* bare C54-TiSi2(001), reaction Ru(EtCp)(dmpd) → Ru(EtCp)* + dmpd* (Ru(EtCp)(dmpd) = (2,4-dimethylpentadienyl)(ethylcyclopentadienyl)ruthenium), 1.57 nm² cell: rev-vdW-DF2//r²SCAN+rVV10 (remark: not checked against measurements; the slab has a lower form) reaction energy with the products still adsorbed, referenced to the separated reactants -3.14 eV
* clean (0001) surface of ruthenium, reaction [C12H28NSi]* + HfCl4 → Cl* + [C12H28NSi]HfCl3* at a full inhibitor layer of (dimethylamino)dimethyl(octyl)silane (bound by SiMe2(nOct)(NMe2) → SiC12H28N* + ½ H2; 1.9 per nm²), less one molecule per cell,, A = 1.57 nm² per cell: rev-vdW-DF2//r²SCAN+rVV10 (remark: not checked against measurements; the reference layer relaxed to a lower form) reaction energy with the products still adsorbed, referenced to the separated reactants -0.30 eV
* methylated amorphous SiO2 (a model of SiOCH), with 2.8 Si-CH3 and 1.4 OH per nm², reaction O-H* + Mn(iPr-amd)2 → O-Mn(iPr-amd)* + HiPr-amd (Mn(iPr-amd)2 = bis(N,N'-diisopropylacetamidinato)manganese) at a full inhibitor layer of (dimethylamino)trimethylsilane (bound by SiMe3(NMe2) + H* → SiC3H9* + C2H7N; 0.7 per nm²), 1.45 nm² cell: rev-vdW-DF2//r²SCAN+rVV10 (remark: not checked against measurements; one patch of a glass that a learned potential made; the slab may have a lower form) reaction energy with the products still adsorbed, referenced to the separated reactants -1.31 eV, reaction energy between isolated reactants and isolated products 0.26 eV
* a-HfO<sub>2</sub> with 6.7 F/nm², reaction [C6H6N]H* + Ru(EtCp)2 → [C6H6N]Ru(EtCp)* + EtCpH (Ru(EtCp)2 = bis(ethylcyclopentadienyl)ruthenium) at a full inhibitor layer of aniline (bound by aniline → aniline*; 3.3 per nm²), A = 1.19 nm² per cell: r²SCAN+rVV10 (remark: not checked against measurements; a spectator ligand has slipped on or left its metal; one patch of a glass that a learned potential made; the slab has a lower form) reaction energy with the products still adsorbed, referenced to the separated reactants 2.81 eV
* clean (0001) surface of cobalt, reaction Mo(NtBu)2(NMe2)2 → Mo(NtBu)(NMe2)2* + NtBu* (Mo(NtBu)2(NMe2)2 = bis(tert-butylimido)bis(dimethylamido)molybdenum), A = 1.47 nm² per cell: optB88-vdW//r²SCAN+rVV10 (remark: not checked against measurements) E(adsorbed products) − E(separated reactants), with the surface annealed -3.48 eV
* TiN(111) with θ(O) = 1 at the next N sites and θ(H) = 1/3 on top of the O, reaction O-H* + Ru(PhEt)(Et-chd) → O-Ru(Et-chd)(PhEt·H)* (Ru(PhEt)(Et-chd) = (1-ethyl-1,4-cyclohexadiene)(ethylbenzene)ruthenium), A = 0.93 nm² per cell: r²SCAN+rVV10 (remark: not checked against measurements; the path runs on past a lower product) reaction energy with the products still adsorbed, referenced to the separated reactants -0.28 eV
* clean (111) surface of copper, reaction Ru(acac)2(CO)2 → Ru(acac)(CO)2* + acac* (Ru(acac)2(CO)2 = bis(acetylacetonato)dicarbonylruthenium) at a full inhibitor layer of aniline (bound by aniline → C6H6N* + ½ H2; 5.4 per nm²), less one molecule per cell,, A = 1.48 nm² per cell: optB88-vdW//r²SCAN+rVV10 (remark: not checked against measurements; a product has no bond to the surface, and might desorb; a surface atom is drawn up, over an unknown barrier; the inhibitors move aside, over an unknown barrier) reaction energy with the products still adsorbed, referenced to the separated reactants 1.01 eV
* hydroxylated (-111) surface of monoclinic ZrO<sub>2</sub>, with 4.5 bridging OH groups per nm², reaction Si(nPr)(OMe)3 → Si(nPr)(OMe)2* + OMe* (with one of the surface's OH pulled off it and onto the Si; Si(nPr)(OMe)3 = trimethoxy(propyl)silane), A = 1.33 nm² per cell: rev-vdW-DF2//r²SCAN+rVV10 (remark: not checked against measurements) reaction energy with the products still adsorbed, referenced to the separated reactants -1.50 eV
* a-Al<sub>2</sub>O<sub>3</sub> (7.2 OH/nm²), reaction [C6H6N]* + WOCl4 → Cl* + [C6H6N]WOCl3 at a full inhibitor layer of aniline (bound by aniline + OH* → C6H6N* + H2O; 4.5 per nm²), A = 1.11 nm² per cell: HSE06-D3(BJ)//r²SCAN+rVV10 (remark: not checked against measurements; one patch of a glass that a learned potential made; the slab has a lower form) reaction energy between isolated reactants and isolated products -0.31 eV
* amorphous MoO<sub>3</sub> with 4.1 OH/nm² (native-oxide model for Mo) after O-H* + MoF<sub>6</sub> → O-MoF<sub>5</sub>* + HF, reaction MoF5* + H2 → MoHF4* + HF, A = 1.46 nm² per cell: optB88-vdW//r²SCAN+rVV10 (remark: not checked against measurements; one patch of a glass that a learned potential made; the precursor's own reaction is doubtful) reaction energy between isolated reactants and isolated products 1.29 eV
* amorphous WO<sub>3</sub> with 4.1 OH/nm² (model of the native oxide on W), reaction O-H* + Hf(NMe2)4 → O-Hf(NMe2)3* + HNMe2 (Hf(NMe2)4 = tetrakis(dimethylamido)hafnium) at a full inhibitor layer of 3-hexyne (bound by hexyne + H* → C6H11*; 2.7 per nm²), A = 1.46 nm² per cell: rev-vdW-DF2//r²SCAN+rVV10 (remark: not checked against measurements; a surface atom is drawn up, over an unknown barrier; may be too low, as electrons probably enter the slab's coarsely sampled conduction band; one patch of a glass that a learned potential made) reaction energy with the products still adsorbed, referenced to the separated reactants 1.06 eV, reaction energy between isolated reactants and isolated products 0.30 eV
* AlN(0001), with NH2 on three in four of the top Al atoms and NH3 on the rest, carrying the product of Mo(cht)(CO)3 → Mo(cht)(CO)2* + CO, reaction Mo(cht)(CO)2* + H2 → Mo(cht)(CO)(H2)* + CO, A = 1.00 nm² per cell: HSE06-D3(BJ)//r²SCAN+rVV10 (remark: not checked against measurements; the polar slab has an unscreened field) reaction energy with the products still adsorbed, referenced to the separated reactants 1.23 eV, reaction energy between isolated reactants and isolated products 1.43 eV, desorption energy of the gaseous by-product 0.21 eV